Sr2Ir (Fm-3m), (110)-oriented surface, Sr2Ir-terminated, with Sr2Ir beneath by r²SCAN -> outer atoms move out from slab middle (Ir) -0.21 Å, outer atoms move out from slab middle (Sr) 0.04 Å
pyrochlore Gd2Ru2O7, (100)-oriented surface, terminated by a half layer of Gd2Ru2, with O beneath by r²SCAN -> outer atoms move out from slab middle (Gd) -0.39 Å, outer atoms move out from slab middle (Ru) -0.96 Å
NdPd2O4 (I41/a), (001) surface, ending in half a plane of Pd over 2 O by r²SCAN -> outer atoms move out from slab middle (Pd) -0.66 Å
HoAu2 (I4/mmm), (101)-oriented surface, Au-terminated, with Ho beneath by r²SCAN -> outer atoms move out from slab middle (Au) -0.13 Å
BaIrAl9 (P63/mmc), (10-10)-oriented surface, terminated by a half layer of Ba, with Al beneath by r²SCAN -> outer atoms move out from slab middle (Ba) -0.14 Å
SrCuO2(O2) (P-1), (011) surface, ending in O over SrO by r²SCAN -> outer atoms move out from slab middle (O) 0.34 Å
Li2PtIn (F-43m), (100)-oriented surface, terminated by a half layer of LiIn, with LiPt beneath by r²SCAN -> outer atoms move out from slab middle (Li) -0.07 Å, outer atoms move out from slab middle (In) -0.24 Å
beta′-MoO3 (P21/c), (010) surface, ending in 2 O over Mo2O3 by r²SCAN -> outer atoms move out from slab middle (O) 0.23 Å
Sc2BiSe (R-3m), (10-14)-oriented surface, Sc-terminated, with BiSe beneath by r²SCAN -> outer atoms move out from slab middle (Sc) -0.24 Å
YAl3N4 (Cm), (010)-oriented surface, YAl3N4-terminated, with YAl3N4 beneath by r²SCAN -> outer atoms move out from slab middle (Y) 0.38 Å
TaNb4C5 (Immm), (105)-oriented surface, TaNb4C5-terminated, with TaNb4C5 beneath by r²SCAN -> outer atoms move out from slab middle (C) 0.05 Å, outer atoms move out from slab middle (Nb) -0.13 Å, outer atoms move out from slab middle (Ta) -0.13 Å
Zr3O (R-3c), (0001)-oriented surface, terminated by a half layer of O, with 3 Zr beneath by r²SCAN -> outer atoms move out from slab middle (O) -0.32 Å
TiSn2O4 (P42/mbc), (111)-oriented surface, O-terminated, with O (out of SnO), Sn (out of SnO) and Sn beneath by r²SCAN -> outer atoms move out from slab middle (O) -0.24 Å
chalcopyrite ZnSnAs2 (I-42d), (101)-oriented surface, terminated by a half layer of As, with Zn beneath by r2SCAN+rVV10 -> outer atoms move out from slab middle (As) -0.17 Å
Sc3Sb2Se (Immm), (010)-oriented surface, Sc3Sb2Se-terminated, with Sc3Sb2Se beneath by r²SCAN -> outer atoms move out from slab middle (Sc) -0.19 Å, outer atoms move out from slab middle (Sb) 0.18 Å, outer atoms move out from slab middle (Se) -0.02 Å
Y2Ni2Ga (Immm), (011)-oriented surface, Y-terminated, with Ni beneath by r²SCAN -> outer atoms move out from slab middle (Y) 0.06 Å
Heusler Pd2ZrIn, (110)-oriented surface, Pd2ZrIn-terminated, with Pd2ZrIn beneath by r²SCAN -> outer atoms move out from slab middle (Pd) -0.13 Å, outer atoms move out from slab middle (Zr) -0.03 Å, outer atoms move out from slab middle (In) 0.07 Å
MoS2 (P63/mmc), (0001)-oriented surface, S-terminated, with Mo beneath by r2SCAN+rVV10 -> outer atoms move out from slab middle (S) 0.00 Å
Ti3TaC4 (Pm-3m), (110)-oriented surface, terminated by a half layer of Ti2C2, with TiTaC2 beneath by r²SCAN -> outer atoms move out from slab middle (Ti) -0.23 Å, outer atoms move out from slab middle (C) -0.13 Å
BaSi2O2N2 (Pbcn), (100)-oriented surface, terminated by a half layer of Ba, with O beneath by r²SCAN -> outer atoms move out from slab middle (Ba) -0.60 Å
Mg3PdAu2Ga3 (P-62m), (10-10)-oriented surface, Mg-terminated, with Au beneath by r²SCAN -> outer atoms move out from slab middle (Mg) -0.02 Å
Al2SbP (I-42d), (110)-oriented surface, Al-terminated, with SbP beneath by r2SCAN+rVV10 -> outer atoms move out from slab middle (Al) -0.55 Å
Cs6K3AlSb4 (P63/mmc), (10-12)-oriented surface, terminated by a half layer of Cs, with Sb, 2 K, Cs, 2 Cs, K, Al, 2 Cs, 2 Sb and 2 Sb beneath by r2SCAN+rVV10 -> outer atoms move out from slab middle (Cs) 0.05 Å
rock-salt HgSe (Fm-3m), (210)-oriented surface, terminated by a half layer of HgSe, with HgSe beneath by r²SCAN -> outer atoms move out from slab middle (Hg) -0.12 Å, outer atoms move out from slab middle (Se) 0.04 Å